Q: What does SevenNet-l3i5+D3(BJ) (machine-learned potential) give for an As-for-O substitution (As_{O}) (site 1 of 3) in monoclinic NaH3N2C2O3 (P21/m) (1-in-12 replacement)?
A: The energy of substitution is 3.24 eV.

Task: estimate the HSE result for a Br-for-B substitution (Br_{B}) in hexagonal platinum boride Pt2B (P63/mmc) (1-in-8 replacement).
Answer: energy of substitution 4.27 eV

Q: What does OFR2 give for an Al-for-Zn substitution (Al_{Zn}) (site 1 of 3) in rhombohedral zinc selenide ZnSe (R3m) (1-in-12 replacement) (remark: doubtful: it includes the strain energy of another functional's geometry)?
A: The energy of substitution is 1.24 eV.

Task: estimate the HSE result for Ba substituting for Mg in MgRh2 (Fd-3m) (1 in 8) (remark: doubtful).
Answer: energy of substitution 1.26 eV

Q: What does GGA-PBEsol give for Pb substituting for In in CsCl-type RhIn (Pm-3m) (1 in 16)?
A: The energy of substitution is 1.43 eV.

Task: estimate the mBEEF result for a P-for-C substitution (P_{C}) (site 1 of 8) in monoclinic C4NbSi3 (Pm) (1-in-16 replacement) (remark: doubtful: it includes the strain energy of another functional's geometry).
Answer: energy of substitution 1.61 eV

Task: estimate the vdW-DF2 result for Cu substituting for Co in Co2HfSi2 (I4/mmm) (1 in 10).
Answer: energy of substitution 1.21 eV

Q: What does r²SCAN give for P substituting for O (site 2 of 4) in Ga2GeO5 (Pnnm) (1 in 20)?
A: The energy of substitution is 5.78 eV.

Task: estimate the PET-MAD-S 1.6 (machine-learned potential) result for substitutional Re (Re_{Pd}) in fcc Pd (1-in-27 replacement).
Answer: energy of substitution -0.23 eV

Task: estimate the r²SCAN result for a Sb-for-Hg substitution (Sb_{Hg}) (site 4 of 4) in tetragonal Hg7STe6 (I-4m2) (1-in-14 replacement) (remark: doubtful).
Answer: energy of substitution 1.63 eV

Q: What does GGA-PBEsol give for a Co-for-Pd substitution (Co_{Pd}) in cubic intermetallic VPdNi4 (F-43m) (1-in-4 replacement)?
A: The energy of substitution is 0.90 eV.

Q: What does SG4 give for an As-for-Ge substitution (As_{Ge}) in tetragonal palladium aluminum germanide Pd7AlGe2 (I4/mmm) (1-in-6 replacement) (remark: doubtful: it includes the strain energy of another functional's geometry)?
A: The energy of substitution is 0.30 eV.

Q: What does HSE give for Co substituting for Cd in CdSe (Fm-3m) (1 in 16) (remark: doubtful: it includes the strain energy of another functional's geometry)?
A: The energy of substitution is 1.56 eV.

Q: What does PET-OMAD-S (machine-learned potential) give for Nb substituting for Ti (site 2 of 3) in SrPb2Ti3O9 (Pm) (1 in 6)?
A: The energy of substitution is 1.42 eV.

Task: estimate the PET-OMat-S (machine-learned potential) result for an In-for-Al substitution (In_{Al}) (site 1 of 2) in orthorhombic intermetallic Co2NiCuAl4 (Amm2) (1-in-16 replacement).
Answer: energy of substitution 1.63 eV

Q: What does MS-PBEl give for a Te-for-Bi substitution (Te_{Bi}) (next to 3 Al and 1 Ga) in rhombohedral ordered Ga0.5Al0.5Bi (R3m) (1-in-14 replacement) (remark: doubtful: it includes the strain energy of another functional's geometry)?
A: The energy of substitution is -0.44 eV.